Computed values

We ran r2SCAN on ScZnInO4 (space group R3m) and found that its m_h* (harmonic average over directions) is 1.905 mₑ.
We ran MACE-MPA-0 (machine-learned potential) on a neutral Cd-on-Mg antisite (next to 5 S and 1 Se) in Cd₃Mg₃S₄Se₂ (space group Cm, #8) (36-atom cell, μ_i = μ_i(pure element)) and found that its energy of formation is 1.71 eV.
We ran r2SCAN+rVV10 on ClINiO₈ (space group R3, #146) and found that its maximum local spin moment is 1.658 μB.
We ran SevenNet-0 (machine-learned potential) on AlGa₆O₁₂Sc (space group P1, #1) and found that its Voigt–Reuss–Hill shear modulus is 50.09 GPa, its Hill Young's modulus E_H is 135.1 GPa and its highest Γ-point phonon frequency of the simulation cell is 736.7 cm-1.